Task: estimate the LAK on r²SCAN geometries result for an O atom (bonded to 2 In and 2 Zn; 3.04 Å from the defect) at interstitial H (charge +1; as a hydroxyl; nearest metals Zn at 2.4 Å, Zn at 2.5 Å, Zn at 2.6 Å, In at 2.7 Å and Zn at 3.0 Å) in amorphous In-Zn oxide (In:Zn = 1:2) (remark: such values missed their lab check; a learned potential made the glass).
Answer: ¹⁷O QCC (C_Q) -3.08 MHz

Q: What does LAK on r²SCAN geometries give for an O atom (bonded to 2 In and 1 Zn; to 2 In and 2 Zn without the defect; 2.52 Å from the defect) at interstitial H (charge -1; as H on metal; nearest metals Zn at 1.8 Å, In at 1.8 Å, In at 2.7 Å, Zn at 3.3 Å and Zn at 3.3 Å) in non-crystalline In–Ga–Zn oxide with [In]:[Ga]:[Zn] = 3:2:1 (remark: such values missed their lab check; a learned potential made the glass; usually not the lowest form at this charge; the sign means little, as η is near 1)?
A: The ¹⁷O QCC (C_Q) is 4.32 MHz.